Ge1 O6 Si2 (C2) / LAK / calculated energy band gap: 5.52 eV
Ga2 N3 Sc1 (Cm) / r2SCAN+D3(BJ) / calculated energy band gap: 2.66 eV
Cl4 Pb1 Sn1, freestanding sheet / HSE06@PBE / calculated energy band gap: 3.34 eV
Sn2GeTe3Se3, sheet / HSE06+D3(BJ) / calculated energy band gap: 0.00 eV
Ge2 Ni1 Ru1(100) surface (P2₁), 9.5 Å film / r2SCAN+rVV10 / calculated energy band gap: 0.00 eV
Ge2 S5 Sc2 (P3̄m1) / HSE06 hybrid DFT / calculated energy band gap: 1.36 eV
ordered Hf₀.₅Zr₀.₅Se₂ (C2/m), freestanding sheet, 3 layers / PBE0@PBE (remark: doubtful: the step to a band edge, which was taken from another method's bands, may not hold here) / calculated energy band gap: 1.67 eV
ordered In₀.₅Ga₀.₅S (P3̄m1), freestanding sheet, 3 layers / HSE06@PBE / calculated energy band gap: 2.02 eV